{"formula": "Ni(C5H5)2(s)", "case": "molecular solid with P21/c symmetry, 2-formula-unit primitive cell, idealized ordered version of a disordered crystal", "xc": "PBE0-D4//rev-vdW-DF2", "remark": "the same calculation in rev-vdW-DF2 missed its lab check on differences between like compounds", "E_sub (no ZPE or thermal corrections) [kJ mol⁻¹]": 74.9, "enthalpy of sublimation at 298 K [kJ mol⁻¹]": 68.8, "D4 dispersion contribution to the static sublimation energy [kJ mol⁻¹]": 78.6}
{"formula": "solid Zn(C8H11N2)(Et) (C8H11N2 has SMILES CC(C)N=Cc1ccc[n-]1)", "case": "molecular crystal, space group P21/c, 4 formula units per primitive cell", "xc": "rev-vdW-DF2", "remark": "this method missed its lab check on differences between like compounds; this functional's sublimation energies depend on the pseudopotentials", "E_sub (no ZPE or thermal corrections) [kJ mol⁻¹]": 105.1, "estimated sublimation enthalpy ΔH_sub at 298 K (static ΔE_sub − 2RT) [kJ mol⁻¹]": 100.1, "E_coh (relative to isolated molecules at the in-crystal geometry) [kJ mol⁻¹]": 116.8, "single-molecule energy change on optimisation in vacuo from the solid-state geometry [kJ mol⁻¹]": -11.7}